[GGA-PBE] Cl2 Hf1 N2 Zr1, nanosheet: electron affinity = 4.5 eV
[PW91] tetragonal ZrO2 (zirconium oxide) (No. 137), (100) surface, 9.0 Å thick film: electron affinity = 2.0 eV; vs experimental value: ZrO2 (phase not stated): electron affinity 2.07 eV
[HSE06+D3(BJ)] rhombohedral MgZnO2 (magnesium zinc oxide) (No. 166), (10-10) surface, 5.2 Å thick film: electron affinity = 2.9 eV
[PW91] tetragonal YSc2InN4 (yttrium scandium indium nitride) (No. 119), (100) surface, 4.6 Å thick film: electron affinity = 2.3 eV
[GGA-PBEsol] trigonal As2 Mg1 Si1 (11-20) surface (No. 156), 4.0 Å thick film: electron affinity = 4.2 eV
[r2SCAN meta-GGA] monoclinic WMoSe4 (tungsten molybdenum selenide) (No. 12), nanosheet, 1-layer: electron affinity = 3.7 eV
[GGA-PBEsol] AlTaO4 (Pbcn), (010) surface, 16.9 Å film: electron affinity = 3.9 eV
[PBE+D3] rhombohedral InGa2Al2Sb5 (indium gallium aluminum antimonide) (No. 160), (11-20) surface, 8.9 Å thick film: electron affinity = 3.7 eV